Computed values

crystal & space group & case & method & remark & electron affinity (EA) [eV] \\
\hline
Cd$_2$ZnTe$_3$ & #119 & (100) face, 9.1 Å film & PBE+D3 & - & 3.7 \\
W$_2$MoS$_6$ & #8 & 2D slab, 3 layers & vdW-DF-cx & doubtful & 4.3 \\
H$_4$NF & #186 & (10-10) face, 7.5 Å film & PW91 & - & 1.2 \\
CdZnS2 & P3m1 & (11-20) surface, 3.9 Å film & revPBE & - & 3.3 \\
WSSe & - & 2D slab, under -1% of biaxial strain in its plane & DFT-LDA & doubtful & 3.6 \\
Sn2SeS3 & P-3m1 & sheet, 1 layer & r2SCAN+D3(BJ) & - & 5.2 \\
akimotoite (MgSiO3) & R-3 & (11-20) surface, 7.2 Å film & DFT (PBE) & - & 3.3 \\
LiInS$_2$ & #160 & (11-20) face, 7.5 Å film & DFT (PBEsol) & - & 3.9 \\
ordered NbAs$_{0.5}$P$_{0.5}$ & #44 & (010) face, 3.4 Å film & DFT (PBEsol) & - & 4.9 \\
ordered Mg$_{0.5}$Zn$_{0.5}$O & #166 & (10-10) face, 4.4 Å film & HSE06@PBE & - & 3.1 \\
WAlN$_2$ & #156 & (11-20) face, 6.0 Å film & vdW-DF-C09 & - & 3.6 \\
HfSiO$_4$ & #65 & (010) face, 6.5 Å film & HSE06@PBE & - & 4.6 \\
α-quartz GeO$_2$ & #154 & (0001) face, 5.6 Å film & HSE06@PBE & - & 5.4 \\
ordered PtSe$_{0.25}$S$_{1.25}$Te$_{0.5}$ & - & 2D slab & DFT (PBE) & doubtful & 4.7 \\
Ga$_2$InPAs$_2$ & #119 & (100) face, 6.1 Å film & DFT (PBE) & - & 4.8 \\
wolframite-type ScTaO$_4$ & - & (001) face, 10.2 Å film & DFT (PBE) & - & 3.3 \\